DFT results

When Ba2HoCu3O6 (P4/mmm, no. 123) is calculated with r2SCAN+U, the V/N is 14.6 Å³/atom. We ran DFT-r2SCAN on Mg4Pd9Al24 (P-1, no. 2) and found that its V/N is 16.7 Å³/atom. We ran DFT-r2SCAN on Zr5Ru (C2/m, no. 12) and found that its V/N is 21.2 Å³/atom. We ran r2SCAN+rVV10 on HgAs2 (P-3m1, no. 164) and found that its V/N is 26.9 Å³/atom. When Mg2HfPt (F-43m) is calculated with DFT-r2SCAN, the V/N is 17.7 Å³/atom. We ran r2SCAN+U+rVV10 on RbCr2F12 (P1, no. 1) and found that its V/N is 13.3 Å³/atom. We ran r2SCAN+rVV10 on Fr4KP4 (Cm) and found that its V/N is 36.7 Å³/atom. When LiURuO6 (P-31c, no. 163) is calculated with DFT-r2SCAN, the V/N is 11.4 Å³/atom. We ran DFT-r2SCAN on Sr2Ga7Sn (P-4m2) and found that its V/N is 22.3 Å³/atom. We ran r2SCAN+rVV10 on Tl2PbAuBr6 (P-1, no. 2) and found that its V/N is 33.4 Å³/atom. When Ba2Co4O7Cl (P-1, no. 2) is calculated with r2SCAN+U, the V/N is 15.5 Å³/atom. We ran DFT-r2SCAN on Ba6Ga2O (P2_1/c, no. 14) and found that its V/N is 38.6 Å³/atom. We ran r2SCAN+rVV10 on KUS3 (Pm-3m, no. 221) and found that its V/N is 27.6 Å³/atom. When Sc3Fe7Ga2 (R-3m, no. 166) is calculated with DFT-r2SCAN, the V/N is 14.7 Å³/atom. When Na3LiHf2Te6 (C2/m) is calculated with r2SCAN+rVV10, the V/N is 28.3 Å³/atom. We ran r2SCAN+U on MgCr4O8 (R-3m, no. 166) and found that its V/N is 11.0 Å³/atom.